First-principles data

[r²SCAN+rVV10] clean Si(001)-2×1, reaction As (second layer) + Si (top layer) → As (top layer) + Si (second layer) (direct exchange between the top two layers; the two bonded atoms swap places directly, with no adatom or vacancy to help), 2.36 nm² cell (remark: not checked against measurements; a bare dimer is flat rather than buckled in some state): E_a = 1.07 eV, reverse activation energy = 2.07 eV
[rev-vdW-DF2//r²SCAN+rVV10] a-HfO2 (6.7 OH/nm²), tetrakis(dimethylamido)hafnium adsorbed on a full inhibitor layer of aniline (bound by aniline + OH* → C6H6N* + H2O; 4.2 per nm²), 1.19 nm² cell (remark: not checked against measurements; one patch of a glass that a learned potential made): molecular E_ads, negative for exothermic adsorption = -0.63 eV
[r²SCAN+SOC + Boltzmann transport with a constant relaxation time] 1T-Nb2CS2 (P-3m1), r2SCAN structure (remark: the same calculation in r2SCAN missed its lab check on Hall coefficients for a constant mean free path; without dispersion, so weakly bound layers or chains may lie too far apart; so anisotropic that a polycrystal's value can lie far from the mean; numerically unsure, as it hardly conducts in one direction): ordinary low-field Hall coefficient R_H for B ∥ a at 295 K (negative for electrons) = -0.335 ×10⁻¹⁰ m³/C, initial slope dρ_H/dB of the ordinary Hall resistivity at 295 K for B ∥ c (negative if electron-like) = -2.70 ×10⁻¹⁰ m³/C, direction-averaged initial slope dρ_H/dB of the ordinary Hall resistivity at 295 K (negative if electron-like) = -1.12 ×10⁻¹⁰ m³/C
[r2SCAN] tetragonal ZrO2 in P42/nmc with Al at 6.25% of the cation sites, compensating O vacancies at 1.56% and non-compensating O vacancies at 3.12% of the O sites, stress-free, one quasi-random Zr30Al2O61 cell (remark: the same calculation in r2SCAN+rVV10 missed its lab check): one third of the trace of the static dielectric tensor at fixed strain = 43.0, lowest principal low-frequency permittivity at constant strain, electronic plus ionic = 20.2, intermediate principal component of the static permittivity tensor (clamped) = 49.1, largest principal static dielectric constant at fixed strain = 59.8
[PBE0-D3(BJ)//ωB97X-D3(BJ)] gas-phase dissociative ionization e⁻ + InMe(NH2) → InMe⁺ + NH2 + 2 e⁻ (remark: not checked against measurements): E_th (thermochemical, 0 K) = 8.91 eV
[rev-vdW-DF2//r²SCAN+rVV10] bulk LaF3 (P-3c1), etch reaction LaF3(s) + 2 NMe3(g) → LaF3(NMe3)2(g) (remark: only r2SCAN+rVV10 has a lab check's verdict): overall reaction energy per atom removed = 2.01 eV
[ωB97M-V//ωB97X-D3(BJ)] gas-phase dissociation AlH2(NEt2)⁺ → AlH(NEt2)⁺ + H (remark: not checked against measurements): 0 K dissociation energy = 1.73 eV
[ωB97M-V//r²SCAN+rVV10 with a CCSD(T) cluster correction] Cl-covered Si(001)-2×1 with rebonded SB steps, reaction H2(g) + Cl* → H* + HCl(g) (exchange with a surface group; the two bonds swap partners) at a surface Si atom that is rebonded to a step, 4.73 nm² cell (remark: not checked against measurements; includes a rearrangement after desorption): effective energy barrier including the desorption step (largest climb from any state to any later state) = 2.19 eV
[rev-vdW-DF2//r²SCAN+rVV10] adsorbed NO on a bare β-Ga2O3 (010) surface, coverage 0.73 per nm², intact (remark: not checked against measurements; the surface is metastable, as it has a lower form; a bond of the surface opens): electronic adsorption energy ΔE_ads, exothermic negative = -0.78 eV
[LAK on r²SCAN geometries] amorphous indium-zinc oxide (1:2 In:Zn), Zn atom (neighbours O at 1.91, 1.95, 1.99 and 2.02 Å; nearest metal Zn at 2.91 Å; 2.35 Å from the defect) at interstitial H (charge 0; as H on metal; nearest metals Zn at 1.7 Å, In at 2.2 Å, Zn at 2.3 Å, Zn at 2.7 Å and In at 3.2 Å) (remark: a learned potential made the glass; the structure isn't a minimum in HSE06; the isotropic part lacks core polarization; this form is never the stable one in HSE06): zinc-67 isotropic hyperfine constant = -7.8 MHz, ⁶⁷Zn hyperfine tensor eigenvalue closest to zero = -5.1 MHz, intermediate-magnitude principal value of the ⁶⁷Zn hyperfine tensor = -7.5 MHz, zinc-67 principal hyperfine parameter A of largest magnitude = -10.7 MHz
[r²SCAN+rVV10//rev-vdW-DF2] hydrogen transfer from adsorbed CH3C(CH)CH3 to the Si-terminated (10-11) surface of hexagonal MoSi2 to form adsorbed CH3C(CH)CH2 (remark: not checked against measurements): reaction energy relative to isolated adsorbed species, without coadsorbate interactions = -0.47 eV
[harmonic transition-state theory on RPBE//rev-vdW-DF2] reaction Al(CH3)3Br* + ScBr2* → Al(CH3)2Br* + Sc(CH3)Br2* on the Al/Sc-terminated Al3Sc(111) surface (remark: an adsorbate has partly split; the saddle is only one stage's, and another may be higher; DFT didn't follow the whole path): log10 of the forward rate coefficient in s⁻¹ per surface site at 200 °C, for unit coverages of the reactants = 8.9, log10 of the forward rate coefficient in s⁻¹ per surface site at 300 °C, for unit coverages of the reactants = 9.5, log10 of the forward rate coefficient in s⁻¹ per surface site at 400 °C, for unit coverages of the reactants = 9.9
[r²SCAN+rVV10] wurtzite-structure AlN containing 25 at.% magnesium and 12.5 at.% tantalum relative to total cations, (0001) film at +3% biaxial strain, one quasi-random Al30Mg12Ta6N48 cell, uniform polarization reversal through the layered hexagonal structure: mean displacement of the anion sublattice relative to the cation sublattice = 0.945 Å, path-averaged Z* per anion = -3.13 e
[r²SCAN + T-matrix and Boltzmann transport] 3C-SiC (No. 216), As-on-C substitution, charge +1, no free-carrier scattering (remark: this method missed its lab check on dopants that give free carriers; the defect's scattering is probably a little low; may not be converged in the phonon mesh; rough, as it's largely extrapolated to long waves): k_L (300 K, defect conc. 1e21 cm⁻³) = 90.0 W/(m K)
[BEEF-vdW on rescaled rev-vdW-DF2 geometries] atomic P on the Ni-terminated δ-Ni2Si(100) surface, axes b < a < c, 1.9 P atoms/nm², most stable site (remark: the same calculation in rev-vdW-DF2 missed its lab check on pure metals; the clean slab may be magnetic): E_ads(P) vs. PH3(g) − 3/2 H2(g) (exothermic if < 0) = -1.30 eV
[HSE06 on r²SCAN+rVV10 geometries] free-standing (010) slab of polar orthorhombic (Pca21) Hf0.5Zr0.5O2 with 6 cation layers, polar axis c, Hf and Zr in alternate planes, with 1 × (3 O replaced by 2 N) on each face per 27 Å² cell (remark: not checked against measurements): surface formation energy (mean of both faces, relative to the crystal and free NH3 and H2O at 0 K) = 4.57 J/m2, excess energy over the bulk monoclinic (P21/c) polymorph and free NH3 and H2O molecules at 0 K = 1327.9 meV per cation, polymorph energy of the bulk from which the slab was cut, measured from the monoclinic (P21/c) bulk = 66.5 meV per cation, energy to replace 3 O of the bare film with 2 N, using NH3 and producing H2O (negative if favored) = 4.537 eV, size of the vacuum-level shift from one face to the other = 1.49 eV, Δ(E_vac − E_VBM) relative to the bare film (bulk VBM, mean of the two faces) = -1.08 eV